RPBE run on diffusion of the pair of substitutional P and a vacancy on Si sites along the (103)[010] symmetric tilt grain boundary in C11b MoSi2 (remark: not checked against measurements) finished: segregation energy from the same defect in bulk MoSi2 (negative if bound) = -1.32 eV